Calculated properties

## BaB6 [Pm-3m], (311) surface, 6.4 Å film
HSE12s results
theoretical electronic band gap: 0.0 eV

## monoclinic Co4P4TeSe3 [#7]
HSE06 results
theoretical electronic band gap: 1.3 eV

## tetragonal WMo2Ga [#131]
HSE06 results
theoretical electronic band gap: 0.0 eV

## tetragonal Mg2Co2Si [#127]
GGA-PBEsol results
theoretical electronic band gap: 0.0 eV

## trigonal Lu2CAt2 [#164]
HSE06+D3 results
theoretical electronic band gap: 0.7 eV

## cubic KBaSb(110) surface [#216], film 17.3 angstroms in thickness
HSE06 results
theoretical electronic band gap: 1.3 eV

## triclinic calcium carbonate [#2]
HSE06 results
theoretical electronic band gap: 6.9 eV

## monoclinic La2Ru2Al [#15]
GGA-PBEsol results
theoretical electronic band gap: 0.0 eV

## tetragonal Fe2PtPd(110) surface [#123], film 5.7 angstroms in thickness
GGA-PBEsol results
theoretical electronic band gap: 0.0 eV

## monoclinic LiCdInSe3(010) surface [#8], film 6.3 angstroms in thickness
HSE06 results
theoretical electronic band gap: 2.5 eV

## tetragonal Nb5Ga3 [#140]
GGA-PBEsol results
theoretical electronic band gap: 0.0 eV
observed: band gap = 0 eV (tetragonal, a metal, no gap)

## rhombohedral Ca2AlGa3B4O14 [#146]
HSE06 results
theoretical electronic band gap: 5.9 eV